Calculated properties

[LC-ωPBE] a Ga dangling bond (backed by two As and one O) near the interface of Al2O3 on cation-terminated In0.5Ga0.5As(001), 0.5 Å into the In0.5Ga0.5As from interface 1, the upper cation-terminated (001) face of In0.5Ga0.5As against Al2O3, total charge 0, reaction: Ga• + H2O → Ga-OH + H (remark: one path at one site in one model; the dangling bond's spin starts on another atom; the released atom ends up bonded, not free; not checked against measurements): ΔETS vs. DB⁰ + H2O(g) = 0.52 eV
[r2SCAN+rVV10] Si dangling bond back-bonded to two Si and one O near the SiO2/Si(001) interface, 1.2 Å into the Si from interface 1, total charge 0, reaction: Si• + H2O → Si-OH + H (remark: one path at one site in one model; the released atom ends up bonded, not free; an end point may not be fully relaxed; more than one step, with one saddle converged; not checked against measurements): ΔETS vs. DB⁰ + H2O(g) = 0.04 eV
[HSE06] a C dangling bond (backed by three Si) near the interface of SiO2 on the polar faces of 4H-SiC, 0.8 Å into the 4H-SiC from interface 2, the C face, (000-1), of 4H-SiC against SiO2, total charge 0, reaction: C• + H2O → C-OH + H (remark: one path at one site in one model; the released atom ends up bonded, not free; an end point may not be fully relaxed; not checked against measurements): ΔETS vs. DB⁰ + H2O(g) = 2.88 eV, EFS − E(DB⁰) − E(H2O, gas) = 2.01 eV
[HSE06] Ge dangling bond back-bonded to two Ge and one O near the SiO2/Ge(001) interface, 0.6 Å into the Ge from interface 1, total charge 0, reaction: Ge• + H2O → Ge-OH + H (remark: one path at one site in one model; the bonds that change differ from those named; the released atom ends up bonded, not free; an end point may not be fully relaxed; not checked against measurements): ΔETS vs. DB⁰ + H2O(g) = 1.11 eV, EFS − E(DB⁰) − E(H2O, gas) = 0.83 eV
[HSE06] three-coordinated Si defect (2 × N, 1 × O neighbors) near the interface of Si(001) with Si4O5N2, 1.9 Å into the amorphous Si4O5N2 from interface 1, total charge 0, reaction: Si• + H2O → Si-OH + H (remark: one path at one site in one model; an end point may not be fully relaxed; more than one step, with one saddle converged; not checked against measurements): ΔETS vs. DB⁰ + H2O(g) = 0.44 eV
[r2SCAN] Si(001)/Si2N2O interface, Si dangling bond (backed by three Si, a centre of the Pb family) near the interface, 0.8 Å into the Si from interface 1, total charge 0, reaction: Si• + H2O → Si-OH + H (remark: one path at one site in one model; the bonds that change differ from those named; the released atom ends up bonded, not free; not checked against measurements): ΔETS vs. DB⁰ + H2O(g) = 0.93 eV
[r2SCAN] Si dangling bond (two O neighbors and one Si neighbor) near the interface between SiO2 and Si0.75Ge0.25(110) pseudomorphically strained to Si, 1.4 Å into the amorphous SiO2 from interface 1, total charge 0, reaction: Si• + H2O → Si-OH + H (remark: one path at one site in one model; the released atom ends up bonded, not free; an end point may not be fully relaxed; more than one step, with one saddle converged; not checked against measurements): ΔETS vs. DB⁰ + H2O(g) = 0.10 eV